Simulation summary

## intermediate of the gas-phase ligand exchange Ni(CH2CHCH2)Cp + AlCl3 → Ni(CH2CHCH2)Cl + AlCpCl2, total spin 0, having both the existing and the new bonds
ωB97X-D3(BJ) results
remark: spin-contaminated
d(Al–C) for the bond formed by the reaction: 2.03 angstrom
Al-C Mayer bond order (bond formed by the reaction): 0.94

## gaseous AlMe2Cl(NMe3)
PBE0-D3(BJ) results
d_Al-C (central atom-ligand bond): 1.965 angstrom
d_Al-Cl (central atom-ligand bond): 2.170 angstrom
d_Al-N (central atom-ligand bond): 2.062 angstrom
q_IAO of the central Al: 1.02 e
QTAIM charge on the central Al: 2.37 e

## the reactant complex of the gas-phase reaction Al(CH3CH(CH3)O)(CH3)2 + SiH(OSiH3)3 → AlH(CH3CH(CH3)O)(CH3) + Si(CH3)(OSiH3)3, singlet; second reactant: a molecular model of a hydride; surface modeled: silica
ωB97X-D3(BJ) results
aluminum–carbon distance for the bond that the reaction cleaves: 1.95 angstrom
Al–C Mayer BO (bond cleaved in the reaction): 1.15
silicon–hydrogen distance for the bond that the reaction cleaves: 1.47 angstrom
Si–H Mayer BO (bond cleaved in the reaction): 0.97
d(Al–H) for the bond formed by the reaction: 3.31 angstrom
Al-H Mayer bond order (bond formed by the reaction): 0.00

## initial complex of Rh(CH2CHCH2)(CO)2 with AlCl3 on the gas-phase ligand-exchange pathway to RhCl(CO)2 + Al(CH2CHCH2)Cl2, spin singlet
ωB97X-D3(BJ) results
d(Al–C) for the bond formed by the reaction: 3.24 angstrom
Al-C Mayer bond order (bond formed by the reaction): 0.00

## the reactant complex of the gas-phase ligand exchange MoH2Cp2 + Al(CH3)3 → MoH2(CH3)Cp + Al(CH3)2Cp, singlet
ωB97X-D3(BJ) results
d(Al–C) for the bond formed by the reaction: 3.38 angstrom
Al-C Mayer bond order (bond formed by the reaction): 0.00

## the gas-phase ligand exchange Al(CH3)3 + Si2H6 → AlH(CH3)2 + CH3SiH2SiH3
ωB97X-D3(BJ) results
Al–C bond distance (reacting bond, first reactant): 1.96 angstrom
Mayer bond order (MBO) of the reactive Al–C bond in the first reactant: 1.05
Al Hirshfeld charge (first reactant): 0.59 e
R_Si–H (reacting bond in reactant 2): 1.49 angstrom
Mayer bond order in reactant 2 of the Si–H bond involved in the reaction: 0.95
partial atomic charge (Hirshfeld) on the reacting silicon of the second reactant: 0.2 e

## gaseous Al(C2H5)Cl2
PBE0-D3(BJ) results
aluminum-carbon bond length (central atom to ligand atom): 1.937 angstrom
aluminum-chlorine bond length (central atom to ligand atom): 2.091 angstrom
q_IAO(Al) of the central atom: 1.06 e
Bader charge of the central Al atom: 2.33 e

## gaseous AlMe2Cl⁻, doublet, anion of: chlorodimethylaluminium (DMAC)
ωB97X-D3(BJ) results
centre-to-ligand Al–C distance: 2.004 angstrom
interatomic distance d(Al-Cl): 2.245 angstrom
angle C-Al-C: 112 degrees
θ(C–Al–Cl): 106 degrees

## intermediate of the gas-phase ligand exchange Ir(CH2CHCHCH2)Cp + AlH3 → IrH(CH2CHCHCH2) + AlH2Cp, total spin 0, having both the existing and the new bonds
ωB97X-D3(BJ) results
d(Al–C) for the bond formed by the reaction: 2.01 angstrom
Al-C Mayer bond order (bond formed by the reaction): 1.09

## the gas-phase ligand exchange AlCl3 + Al(C2H5)3 → Al(C2H5)Cl2 + Al(C2H5)2Cl
ωB97X-D3(BJ) results
Al-C bond length in the first product (bond formed by the reaction): 1.93 angstrom
Mayer bond index for the Al-C bond formed in the first product: 1.09
Hirshfeld atomic charge of aluminum in product 1: 0.55 e
r(Al–Cl) for the bond formed in the second product: 2.11 angstrom
Mayer bond order of the second product's new aluminum–chlorine bond: 1.14
Hirshfeld partial charge q(Al) in the second product: 0.56 e

## gaseous [AlEtCl2]2
PBE0-D3(BJ) results
d_Al-C (central atom-ligand bond): 1.935 angstrom
d_min(Al-Cl), central atom to ligand: 2.099 angstrom
longest aluminum-chlorine distance from centre to ligand: 2.291 angstrom
q_IAO of the central Al: 0.96 e
QTAIM charge on the central Al: 2.36 e
M···M distance (M = central atom): 3.209 angstrom

## the gas-phase protolysis AlH(CH3)2 + N2H4 → AlH(NH2NH)(CH3) + CH4
ωB97X-D3(BJ) results
Al–C bond distance (reacting bond, first reactant): 1.95 angstrom
Mayer bond order (MBO) of the reactive Al–C bond in the first reactant: 1.06
Al Hirshfeld charge (first reactant): 0.55 e
R_H–N (reacting bond in reactant 2): 1.02 angstrom
Mayer bond order in reactant 2 of the H–N bond involved in the reaction: 0.99

## gaseous AlMe2F
PBE0-D3(BJ) results
d_Al-C (central atom-ligand bond): 1.942 angstrom
d_Al-F (central atom-ligand bond): 1.659 angstrom
q_IAO of the central Al: 1.38 e
QTAIM charge on the central Al: 2.37 e

## the reactant complex of the gas-phase ligand exchange Rh(MeCp)(chd) + AlH3 → RhH(chd) + AlH2(MeCp), singlet; chd: 1,3-cyclohexadiene
ωB97X-D3(BJ) results
d(Al–C) for the bond formed by the reaction: 2.81 angstrom
Al-C Mayer bond order (bond formed by the reaction): 0.18

## gaseous AlMe(NMe2)⁺, singlet, cation of: (dimethylamido)(methyl)aluminium
ωB97X-D3(BJ) results
centre-to-ligand Al–C distance: 1.907 angstrom
interatomic distance d(Al-N): 1.719 angstrom
θ(C–Al–N): 180 degrees

## gaseous AlMe(SiMe3), name: methyl(trimethylsilyl)aluminium
ωB97X-D3(BJ) results
centre-to-ligand Al–C distance: 1.971 angstrom
interatomic distance d(Al-Si): 2.469 angstrom
θ(C–Al–Si): 116 degrees

## gaseous AlPhCl2⁻, doublet, anion of: dichloro(phenyl)aluminium
ωB97X-D3(BJ) results
centre-to-ligand Al–C distance: 1.996 angstrom
centre-to-ligand Al–Cl distance: 2.204 angstrom
θ(C–Al–Cl): 107 degrees
angle Cl-Al-Cl: 109 degrees

## gaseous AlMe3(NMe3), name: trimethyl(trimethylamine)aluminium
ωB97X-D3(BJ) results
centre-to-ligand Al–C distance: 1.982 angstrom
interatomic distance d(Al-N): 2.080 angstrom
angle C-Al-C: 115 degrees
θ(C–Al–N): 103 degrees

## insertion channel of the gas-phase SiH2 + AlH(CH3)2 reaction leading to AlH(SiH2CH3)(CH3)
ωB97X-D3(BJ) results
r_Al–C (broken bond, product geometry): 3.62 angstrom
product Mayer bond order for the broken aluminum–carbon bond: 0.00
r_Al–Si (new bond, product geometry): 2.44 angstrom
MBO(Al–Si) for the new bond in the product: 0.92
r_Si–C (new bond, product geometry): 1.89 angstrom
MBO(Si–C) for the new bond in the product: 1.10

## gaseous AlMe(NEt2), name: (diethylamido)(methyl)aluminium
ωB97X-D3(BJ) results
centre-to-ligand Al–C distance: 1.973 angstrom
interatomic distance d(Al-N): 1.789 angstrom
θ(C–Al–N): 117 degrees

## product-side complex on the gas-phase ligand-exchange pathway from Al(C2H5)3 + SiH2Cl2 to Al(C2H5)2Cl + SiH2ClCH2CH3, spin singlet
ωB97X-D3(BJ) results
aluminum–carbon distance for the bond that the reaction cleaves: 4.12 angstrom
Al–C Mayer BO (bond cleaved in the reaction): 0.00
silicon–chlorine distance for the bond that the reaction cleaves: 3.50 angstrom
Si–Cl Mayer BO (bond cleaved in the reaction): 0.04
d(Al–Cl) for the bond formed by the reaction: 2.15 angstrom
Al-Cl Mayer bond order (bond formed by the reaction): 1.01

## the transition state of the gas-phase reaction Al(CH3)3 + cyclo[OSiH2OSiH2OSiH2] → Al(OSiH2OSiH2OSiH2CH3)(CH3)2, singlet path; second reactant: a molecular model of a siloxane ring of three Si; surface modeled: silica
ωB97X-D3(BJ) results
Al-C distance (breaking bond): 2.14 angstrom
Mayer bond order of the breaking Al–C bond: 0.53
Si-O distance (breaking bond): 1.87 angstrom
Mayer bond order of the breaking Si–O bond: 0.61
forming Al–O bond length: 1.81 angstrom
Mayer's bond order for the nascent aluminum-oxygen bond: 0.65

## gaseous AlMe(NHtBu)⁺, singlet, cation of: (tert-butylamido)(methyl)aluminium
ωB97X-D3(BJ) results
centre-to-ligand Al–C distance: 1.904 angstrom
interatomic distance d(Al-N): 1.722 angstrom
θ(C–Al–N): 166 degrees

## gas-phase reaction Al(CH3)3 + Si(NH2)4 → Al(NHSi(NH2)3)(CH3)2 + CH4, second reactant: a molecular model of an amino group; surface modeled: silicon nitride
ωB97X-D3(BJ) results
Al–C bond distance (reacting bond, first reactant): 1.96 angstrom
Mayer bond order (MBO) of the reactive Al–C bond in the first reactant: 1.05
Al Hirshfeld charge (first reactant): 0.59 e
R_H–N (reacting bond in reactant 2): 1.01 angstrom
Mayer bond order in reactant 2 of the H–N bond involved in the reaction: 0.95

## gaseous AlMe2(OH), name: hydroxodimethylaluminium
ωB97X-D3(BJ) results
centre-to-ligand Al–C distance: 1.946 angstrom
interatomic distance d(Al-O): 1.709 angstrom
angle C-Al-C: 124 degrees
smallest angle subtended at aluminum by its carbon and oxygen neighbours: 116 degrees
θ_max(C–Al–O): 120 degrees

## product complex of the gas-phase ligand exchange Ru(CH3)Cp(CO)2 + AlH3 → RuHCp(CO)2 + AlH2(CH3), spin singlet
ωB97X-D3(BJ) results
d(Al–C) for the bond formed by the reaction: 1.97 angstrom
Al-C Mayer bond order (bond formed by the reaction): 1.06

## transition state of the gas-phase ligand exchange Pt(CH3)3Cp + AlH3 → PtH(CH3)3 + AlH2Cp, reaction step 1 of 2 on the singlet potential energy surface
ωB97X-D3(BJ) results
d(Al–C) for the bond formed by the reaction: 2.33 angstrom
Al-C Mayer bond order (bond formed by the reaction): 0.36

## product complex of the gas-phase ligand exchange Rh(C2H4)2Cp + AlH3 → RhH(C2H4)2 + AlH2Cp, spin singlet
ωB97X-D3(BJ) results
d(Al–C) for the bond formed by the reaction: 2.08 angstrom
Al-C Mayer bond order (bond formed by the reaction): 1.35

## reactant complex of the gas-phase ligand exchange Ni(CH2CHCH2)Cp + AlCl3 → Ni(CH2CHCH2)Cl + AlCpCl2, spin singlet
ωB97X-D3(BJ) results
remark: spin-contaminated
d(Al–C) for the bond formed by the reaction: 4.14 angstrom
Al-C Mayer bond order (bond formed by the reaction): 0.00

## gaseous Al(C2H5)2F
PBE0-D3(BJ) results
aluminum-carbon bond length (central atom to ligand atom): 1.951 angstrom
aluminum-fluorine bond length (central atom to ligand atom): 1.661 angstrom
q_IAO(Al) of the central atom: 1.34 e
Bader charge of the central Al atom: 2.35 e

## gaseous AlMe2(NEtMe), name: (ethylmethylamido)dimethylaluminium
ωB97X-D3(BJ) results
centre-to-ligand Al–C distance: 1.955 angstrom
interatomic distance d(Al-N): 1.781 angstrom
angle C-Al-C: 124 degrees
θ(C–Al–N): 118 degrees

## first-order saddle point along the gas-phase silylation pathway from AlH(CH3)2 + SiH2Cl2 to AlH(SiHCl2)(CH3) + CH4, on the singlet potential energy surface
ωB97X-D3(BJ) results
Al-C distance (breaking bond): 2.10 angstrom
Mayer bond order of the breaking Al–C bond: 0.68
H-Si distance (breaking bond): 1.83 angstrom
Mayer bond order of the breaking H–Si bond: 0.40
forming Al–Si bond length: 2.63 angstrom
Mayer's bond order for the nascent aluminum-silicon bond: 0.39